DFT results

Formula  Space group  Method  Result  observed
rock-salt YS  Fm-3m  GGA-PBE  mass per unit volume 4.75 g/cm³; formation energy ΔEcp relative to the most competing phases -209 meV atom⁻¹; cohesive energy 5.65 eV atom⁻¹; electronic DOS g(EF) 0.47 per eV per atom  density = 4.92 g/cm³ (cubic)
Li2BN2  I4/mmm  GGA-PBE  mass per unit volume 1.40 g/cm³; formation energy ΔEcp relative to the most competing phases 373 meV atom⁻¹; cohesive energy 4.47 eV atom⁻¹; electronic DOS g(EF) 0.45 per eV per atom  -
C15 ThMg2  -  r²SCAN  mass per unit volume 5.97 g/cm³; formation energy ΔEcp relative to the most competing phases 2 meV atom⁻¹; cohesive energy 3.12 eV atom⁻¹; electronic DOS g(EF) 0.83 per eV per atom  -
CrCl2  C2/m  r2SCAN+rVV10  mass per unit volume 3.03 g/cm³; formation energy ΔEcp relative to the most competing phases -30 meV atom⁻¹; cohesive energy 3.57 eV atom⁻¹  CrCl2 (Pnnm): density = 2.88 g/cm³ (298 K), cohesive energy = 3.58 eV per atom (heats of formation)
Cu2HfTe3  C2/m  r2SCAN+rVV10  mass per unit volume 7.78 g/cm³; formation energy ΔEcp relative to the most competing phases -24 meV atom⁻¹; cohesive energy 4.29 eV atom⁻¹  -
MgTa2O6  P-31m  r²SCAN  mass per unit volume 7.63 g/cm³; formation energy ΔEcp relative to the most competing phases 92 meV atom⁻¹; cohesive energy 6.90 eV atom⁻¹  -
InCl3  C2/m  r2SCAN+rVV10  mass per unit volume 3.49 g/cm³; formation energy ΔEcp relative to the most competing phases -353 meV atom⁻¹; cohesive energy 3.11 eV atom⁻¹  density = 3.46 g/cm³ (298 K), cohesive energy = 2.92 eV per atom (heats of formation)
NdRh2P2  P4/nmm  r²SCAN  mass per unit volume 8.30 g/cm³; formation energy ΔEcp relative to the most competing phases 6 meV atom⁻¹; electronic DOS g(EF) 0.46 per eV per atom  -